{"compound": "In2Co3O8", "space_group": "C2/m", "system": "neutral O-site vacancy", "method": "r2SCAN+U", "change of the net moment by a vacancy [μB]": 0.00}
{"compound": "InTi4N", "space_group": "P6_3/mmc", "system": "neutral In-site vacancy", "method": "r²SCAN", "change of the net moment by a vacancy [μB]": 0.00}
{"compound": "Fe4TmSi2", "space_group": "Pnnm", "system": "neutral Fe-site vacancy", "method": "r²SCAN", "remark": "4f moments left out", "change of the net moment by a vacancy [μB]": -1.57}
{"compound": "TiPb3O5", "space_group": "P2_1", "system": "neutral O-site vacancy", "method": "r2SCAN+rVV10", "change of the net moment by a vacancy [μB]": 0.00}
{"compound": "β-GeSe2", "space_group": "P2_1/c", "system": "neutral Se-site vacancy", "method": "r2SCAN+rVV10", "change of the net moment by a vacancy [μB]": 0.00}
{"compound": "wurtzite-derived BeSiN2", "system": "neutral N-site vacancy", "method": "r²SCAN", "change of the net moment by a vacancy [μB]": 1}
{"compound": "Pb2Rh3La", "space_group": "P6/mmm", "system": "neutral Rh-site vacancy", "method": "r²SCAN", "change of the net moment by a vacancy [μB]": 0.00}
{"compound": "PbAg2SeS2", "space_group": "Cmc2_1", "system": "neutral Ag-site vacancy", "method": "r2SCAN+rVV10", "change of the net moment by a vacancy [μB]": 0.00}
{"compound": "Rh2La3", "space_group": "R-3", "system": "neutral Rh-site vacancy", "method": "r²SCAN", "change of the net moment by a vacancy [μB]": 0.29}
{"compound": "Co2Sc", "space_group": "Fd-3m", "system": "neutral Sc-site vacancy", "method": "r²SCAN", "change of the net moment by a vacancy [μB]": 2.48}
{"compound": "AuSrRaSi3", "space_group": "Fmmm", "system": "neutral Au-site vacancy", "method": "r²SCAN", "change of the net moment by a vacancy [μB]": 0.00}
{"compound": "GaNaO2", "space_group": "R-3m", "system": "neutral O-site vacancy", "method": "HSE", "change of the net moment by a vacancy [μB]": 0.00}
{"compound": "Zn2Zr4N", "space_group": "Fd-3m", "system": "neutral N-site vacancy", "method": "r²SCAN", "change of the net moment by a vacancy [μB]": 0.00}
{"compound": "V4TlO10", "space_group": "C2/m", "system": "neutral O-site vacancy", "method": "r²SCAN", "change of the net moment by a vacancy [μB]": 1.11}
{"compound": "Ti3N2", "space_group": "Immm", "system": "neutral N-site vacancy", "method": "r²SCAN", "change of the net moment by a vacancy [μB]": 0.00}
{"compound": "HgCd3Te4", "space_group": "P-43m", "system": "neutral Hg vacancy", "method": "r2SCAN+rVV10", "change of the net moment by a vacancy [μB]": 0.00}